DFT results

Calculations on the reaction O-H* + SiMe3(NMe2) → O-SiMe3* + HNMe2 (first ligand exchange) on α-cristobalite SiO2(101) with 2.4 OSiMe3 and 2.4 OH per nm² (surface supercell of 1.63 nm²) with rev-vdW-DF2//r2SCAN+rVV10 (remark: r2SCAN+rVV10 missed its lab check on barriers) yield an E$_{a}$ from the adsorbed state of 0.57 eV, a transition state energy with respect to the isolated reactants of 0.14 eV, an activation energy of the reverse reaction starting from the adsorbed products of 1.08 eV and an overall reaction barrier, maximum energy rise from any state to a subsequent state, including product desorption of 0.57 eV.
Calculations on the reaction SiH4(g) + H* → SiH3* + H2(g) (exchange with a surface group; the molecule's Si atom gives one of its own H atoms to the leaving group, and takes the surface's) at a surface Si atom on hydrogen-terminated Si(111) surface (surface supercell of 1.15 nm²) with r2SCAN+rVV10 (remark: not checked against measurements) yield an E$_{a}$ from the adsorbed state of 2.37 eV, a transition state energy with respect to the isolated reactants of 2.25 eV, an activation energy of the reverse reaction starting from the adsorbed products of 2.45 eV and an overall reaction barrier, maximum energy rise from any state to a subsequent state, including product desorption of 2.37 eV.